Simulation summary

the hcp Ru(0001) / 4 atomic planes of hcp Ti(0001) / CsCl-type RuAl(110) junction (bottom/middle/top, surface cell ratio 12:10:6, ε$_{max}$ = 3.7%, in-plane rotation of close-packed rows between adjacent crystals 27° (lower interface), 21° (upper interface)) was studied in DFT (r2SCAN) (remark: an idealized interface), where its interlayer spacing (between the Ti and the upper RuAl) equals 2.27 Å, its shortest Ti-Al nearest-neighbor distance between the Ti film and the top RuAl equals 2.62 angstrom and its shortest Ti-Ru nearest-neighbor distance between the Ti film and the top RuAl equals 2.32 angstrom.

The reaction Si-H + HCl → Si-Cl + H2 of one molecule with one Si-H bond in Si$_{52}$N$_{56}$H$_{16}$ model of Si-rich a-SiN:H with 13% hydrogen content (at a representative 1.49 Å bond, Si site with 1 H, 1 N and 2 Si, departing H bonded to 1 Si) was studied in PBE0-D3(BJ) on r²SCAN+rVV10 geometries (remark: the same calculation in r2SCAN+rVV10 missed its lab check on reaction energies; the glass is a bond-switching model), where its reaction energy (relative to the gas-phase molecule and pristine glass, by-product in the gas phase, negative if exothermic) equals -0.27 eV.